First-principles data

We ran hybrid DFT (HSE06) on a regular Si-Si bond with added 2 F near the interface of SiO2 on Si0.75Ge0.25(001) strained to Si (1.5 Å into the Si0.75Ge0.25 from interface 1) (remark: one site in one model; one charge is only metastable; includes a wider rearrangement of the stack; its depth differs with its charge; this method missed its lab check) and found that its trap energy E_T − E_V for the +2/0 transition, with respect to the Si0.75Ge0.25 valence band is -0.33 eV and its trap energy E_T − E_V for the +1/0 transition, with respect to the Si0.75Ge0.25 valence band is -0.66 eV.